Formula; Space group; Case; Method; Total spin moment per cell [Bohr magnetons]; Largest local magnetic moment (spin contribution) [Bohr magnetons]
alpha-quartz germanium oxide; #152; palladium substitutional on germanium, site fraction 1/9; r2SCAN+rVV10; 2; 0.885
hexagonal perovskite Ba5Nb4O15; -; tin substitutional on niobium (6-fold site), site fraction 1/4; r2SCAN; 1.001; 0.169